Simulation summary

(110) Heusler TiPd₂In surface, slab thickness = 6.7 Å by HISS+SOC => work function 4.38 eV
(001) TbB₁₂ surface (Fm3̄m), slab thickness = 7.4 Å by HSE06 hybrid DFT => work function 5.19 eV [experimental value: TbB12 (phase not stated): work function 4.5 eV (compact sample, effective value at 1900 K, thermionic emission)]
(110) MgYSc₄ surface (P4/mmm), slab thickness = 9.4 Å by r2SCAN+D3(BJ)+SOC => work function 2.98 eV
(001) ScGe₃ surface (Cmcm), slab thickness = 9.5 Å by HSE06 hybrid DFT => work function 4.30 eV
(010) VMo₃ surface (Immm), slab thickness = 8.7 Å by HSE06 hybrid DFT => work function 4.64 eV
(101̄0) V₂W surface (P6₃/mmc), slab thickness = 4.2 Å by DFT (PBEsol) => work function 4.44 eV
(010) Y₂RhSi₂ surface (C2/m), slab thickness = 6.3 Å by r2SCAN+D3(BJ) => work function 3.74 eV
Ru5GeSi4 (P4/mmm), (110) surface, 6.2 Å film by DFT (PBEsol) => work function 4.95 eV
(100) RuPt₄Pd₃ surface (I4/mmm), slab thickness = 5.8 Å by DFT (PBEsol) => work function 5.42 eV
TiCo₃, film, in (0001) orientation,, ca. 8 Å thick, outermost titanium exchanged for manganese by BEEF-vdW => work function 4.99 eV
(101̄0) Sc₆WSb₂ surface (P6̄2m), slab thickness = 13.1 Å by r2SCAN+SOC => work function 3.06 eV
RuS (P4/nmm), isolated sheet, 1 monolayer by r2SCAN+rVV10+SOC => work function 4.81 eV
(100) Y₆SiTe₃S₂ surface (C2/m), slab thickness = 10.0 Å by r2SCAN meta-GGA => work function 2.86 eV
(101̄0) PdAuSb₂ surface (P3̄m1), slab thickness = 11.1 Å by LDA+SOC => work function 4.73 eV
(010) TiNb₂Mo₆ surface (P1̄), slab thickness = 13.3 Å by DFT-LDA => work function 4.33 eV
(110) HfTi₂V₂N₅ surface (I4/mmm), slab thickness = 8.5 Å by WC => work function 2.81 eV
(110) TaPdZn₂ surface (P4/mmm), slab thickness = 10.1 Å by r2SCAN+SOC => work function 4.51 eV
(100) ReCr₂O₆ surface (P4₂/mnm), slab thickness = 4.5 Å by r2SCAN meta-GGA => work function 5.40 eV
(100) NdNi₂P₂ surface (I4/mmm), slab thickness = 3.9 Å by DFT (PBEsol) => work function 3.65 eV
(101̄0) Mg₃Y₃PtSi₂ surface (P6̄2m), slab thickness = 18.6 Å by DFT (PBEsol) => work function 3.00 eV
Au2Bi3 (P63/mmc), (0001) surface, 20.0 Å film by rev-vdW-DF2 => work function 4.38 eV
(112̄0) MoAs surface (P6̄m2), slab thickness = 6.6 Å by rMS-RPBEl => work function 4.39 eV
RuSbAs (P21/c), (010) surface, 9.6 Å film by r2SCAN meta-GGA => work function 4.89 eV
MgPd8 (I4/mmm), (110) surface, 11.7 Å film by SCAN+rVV10 => work function 5.08 eV
HfTiGe4 (Amm2), (010) surface, 7.4 Å film by DFT (PBEsol) => work function 4.57 eV
(001) TiTaMo₂ surface (Cmcm), slab thickness = 6.7 Å by DFT (PBEsol) => work function 4.74 eV
(001) La₂Pd₂Au₃ surface (C2/m), slab thickness = 20.1 Å by HSE06 hybrid DFT => work function 4.28 eV
LuAu4 (I4/m), (110) surface, 14.1 Å film by BEEF-vdW => work function 5.00 eV
Mn2Rh3Ge, (010) film, about 13 Å thick (on the ordered crystal's own axes), with Cr for the outermost Mn by DFT (PBEsol) => work function 4.69 eV
(100) ScZr₂Co surface (Pnma), slab thickness = 9.2 Å by DFT (PBEsol) => work function 3.61 eV
Ti₄RhAg, film, in (110) orientation,, ca. 8 Å thick, outermost rhodium exchanged for copper by DFT (PBEsol) => work function 4.01 eV
(001) BaIn₄Ge₂ surface (P4₂/mnm), slab thickness = 6.7 Å by r2SCAN meta-GGA => work function 3.87 eV